First-principles data

CH2CHCHC on the Co/Si-terminated (100) surface of CoSi by rev-vdW-DF2 -> shortest C–Si bond length between adsorbate and surface 1.81 angstrom, shortest C–Co bond length between adsorbate and surface 2.03 angstrom, longest C–C bond in the adsorbed species 1.44 angstrom, length of the longest C-H bond within the adsorbed species 1.10 angstrom
star-C4 adsorbed on Si-terminated CoSi2(111), star-C4: three bare carbon atoms around a fourth by rev-vdW-DF2 -> shortest C–Si bond length between adsorbate and surface 1.84 angstrom, shortest C–Co bond length between adsorbate and surface 1.87 angstrom, r(C–C) within the adsorbate 1.43 angstrom